Calculated properties

orthorhombic Al$_{6}$Ni$_{5}$ (Immm, no. 71) by DFT (r2SCAN) → optical absorption per unit volume of a small spherical particle in water between 400 and 700 nm 22 μm²/μm³, optical absorption per unit volume of a small spherical particle in water between 700 and 1350 nm 6.6 μm²/μm³